{"compound": "ThCr2Si2-type SrCo2Si2", "space_group": "I4/mmm", "method": "mBEEF", "remark": "doubtful: it includes the strain energy of another functional's geometry", "enthalpy of formation [eV atom⁻¹]": -0.42}
{"compound": "Ti4MoBi", "space_group": "C2/m", "method": "r2SCAN+SOC", "remark": "doubtful: it includes the strain energy of another functional's geometry", "enthalpy of formation [eV atom⁻¹]": -0.12}
{"compound": "Ag4CaGe2S8Sr", "space_group": "P222", "method": "LDA", "enthalpy of formation [eV atom⁻¹]": -0.80}
{"compound": "InAl2GaP2Sb2", "space_group": "P1", "method": "HSE06", "remark": "doubtful: it includes the strain energy of another functional's geometry", "enthalpy of formation [eV atom⁻¹]": -0.37}
{"compound": "CGaMo2 MAX phase", "space_group": "P63/mmc", "method": "HSE06", "remark": "doubtful: it includes the strain energy of another functional's geometry", "enthalpy of formation [eV atom⁻¹]": -0.14}
{"compound": "N2PW3", "space_group": "R32", "method": "PBEsol", "enthalpy of formation [eV atom⁻¹]": -0.10}
{"compound": "Ni4Pd3PtSn8", "space_group": "I4mm", "method": "PET-OMat-S (machine-learned potential)", "enthalpy of formation [eV atom⁻¹]": -0.24}
{"compound": "Co4InS8", "space_group": "F-43m", "method": "rMS-RPBEl", "remark": "doubtful: it includes the strain energy of another functional's geometry", "enthalpy of formation [eV atom⁻¹]": -0.32}
{"compound": "MoPdRh7", "space_group": "Imm2", "method": "optB88-vdW", "remark": "doubtful: it includes the strain energy of another functional's geometry", "enthalpy of formation [eV atom⁻¹]": -0.11}
{"compound": "Hf2N6Ti3Zr", "space_group": "Cm", "method": "PBEsol", "enthalpy of formation [eV atom⁻¹]": -1.87}
{"compound": "RuFeIr3", "space_group": "C2/m", "method": "HSE06", "remark": "doubtful: it includes the strain energy of another functional's geometry", "enthalpy of formation [eV atom⁻¹]": -0.04}
{"compound": "GeIr3Si2Ti3", "space_group": "P-6", "method": "MS-PBEl", "remark": "doubtful: it includes the strain energy of another functional's geometry", "enthalpy of formation [eV atom⁻¹]": -0.92}